tetragonal AgCu₇ [I4/mmm, no. 139], (100) surface plane, 5.5-Å-thick slab
functional: HSE06 hybrid DFT
calculated band gap: 0.0 eV

tetragonal Fe₈Co [I4/mmm, no. 139]
functional: r2SCAN meta-GGA
length of lattice vector a: 8.563 Å
unit-cell parameter c: 2.855 Å

α-mercuric sulfide
functional: DFT (PBEsol)
calculated largest gap near EF: 1.286 eV
calculated gap between the highest occupied and lowest unoccupied levels: 1.286 eV
measured: band gap = 2.1 eV (cinnabar (alpha), direct)

rhombohedral HgGa₄P₄Se [R3m, no. 160]
functional: TM
remark: doubtful: it includes the strain energy of another functional's geometry
E_f: -0.3 eV/atom

orthorhombic LaTaN₂O [Pmc2₁, no. 26], (010) surface plane, 11.3-Å-thick slab
functional: HISS
remark: doubtful: it includes the strain energy of another functional's geometry
surface energy σ: 1.8 J m-2

ZrNb₂Mo₂, (001) slab, thickness ≈ 9 Å, indices referred to the ordered cell, Cr substituted for the outermost Mo
functional: DFT (PBEsol)
WF: 4.3 eV

monoclinic Cu₂Ru₃O₈ [C2/m, no. 12]
functional: DFT-LDA
net magnetic moment μ: 0.1 μB per atom

FeSi [Pm-3m], Sb substituting for Fe, 1 in 16
functional: MACE-MPA-0 (machine-learned potential)
ΔE_sub: 6.4 eV

NiAs-type SnCu
functional: HSE06 hybrid DFT
average DOS within approximately ±0.4 eV of the Fermi level: 0.274 states/eV per atom

Zr2Ni3CuGa2 [P3m1], (11-20) surface, 4.1 Å film
functional: r²SCAN+rVV10
WF: 4.4 eV

CdZn2Se3 [P21/m], sheet, 1 layer
functional: r²SCAN+D4
energy of cleavage: 0.3 J m-2

monoclinic Li₂CaI₄ [C2/m, no. 12]
functional: DFT (PBEsol)
lowest q = 0 optical phonon frequency ν_opt (minus sign if imaginary): 32.88 cm^-1

orthorhombic strontium stannate (SrSnO₃) [Imma, no. 74], point defect Ba_Sr, doped with 12.5% barium
functional: SG4
median photon energy hν for optical transitions: 8.245 eV

cubic rubidium hexafluorotitanate
functional: r2SCAN meta-GGA
length of lattice vector a: 8.580 Å

Sc8BiSbSe6 [Cmmm]
functional: DFT (PBEsol)
density: 5.706 g/cm^3
average nearest-neighbor distance ⟨dNN⟩: 2.712 Å
length of lattice vector a: 7.844 Å
lattice parameter b: 11.04 Å
unit-cell parameter c: 7.827 Å
mean separation ⟨d⟩ between antimony and its 6 closest neighbors: 2.773 Å

rhombohedral ordered Hf₀.₁₂₅Zr₀.₃₇₅Ti₀.₅N [R3m, no. 160], Ti-site vanadium (site 3 of 4), doped with 8.33% vanadium
functional: r2SCAN meta-GGA
average DOS within approximately ±0.4 eV of the Fermi level: 0.380 states/eV per atom

monoclinic BAl₂InSb₂As₂ [P2, no. 3]
functional: PET-OMat-S (machine-learned potential)
energy relative to the composition-weighted average of BAl₃Sb₂As₂ and BIn₃Sb₂As₂ in their Cmm2 forms: 12.73 meV per atom

rhombohedral Au₆AgSn₈ [R3̄, no. 148], (0001) surface plane, 12.5-Å-thick slab
functional: HSE06 hybrid DFT
WF: 4.2 eV

monoclinic MgMoF₆ [C2/m, no. 12]
functional: CHGNet 0.3.0+D3(BJ) (machine-learned potential)
Hill shear modulus: 12.88 GPa
modulus of elasticity (Hill average): 32.12 GPa
νH: 0.247

hexagonal niobium metal (Nb) [P6₃/mmc, no. 194], (101̄0) surface plane, 9.4-Å-thick slab
functional: r²SCAN+rVV10
surface energy σ: 2.5 J m-2
measured: Nb (Im-3m): mean surface energy = 2.1 J/m² (high temperature, printed temperature unit doubtful)

Ir₂ZnAl, (110) slab, ~13 Å thick, outermost Ir replaced by Sc
functional: HSE06 hybrid DFT
WF: 2.8 eV

cubic Pd₂AgSe₄ [Fd3̄m, no. 227]
functional: optB88-vdW
average DOS within approximately ±0.4 eV of the Fermi level: 0.503 states/eV per atom

trigonal ordered Ta₁.₅Nb₁.₅WC₂ [P3m1, no. 156], point defect Pb_Ta (site 2 of 3), 1 of 12 replaced
functional: HSE06 hybrid DFT
average DOS within approximately ±0.4 eV of the Fermi level: 0.280 states/eV per atom

hexagonal Mn₂Fe₅Co [P6̄m2, no. 187], (112̄0) surface plane, 3.7-Å-thick slab
functional: r2SCAN meta-GGA
calculated band gap: 0.0 eV